First-principles data

SnTaSr2O6 (P4/mmm) by MACE-MPA-0 (machine-learned potential) => shear modulus (Hill average) 64.20 GPa, Young's modulus (Hill average) 148.9 GPa, elastic constant C11 134.3 GPa, elastic constant C12 32.74 GPa, elastic constant C13 27.56 GPa, elastic constant C33 226.9 GPa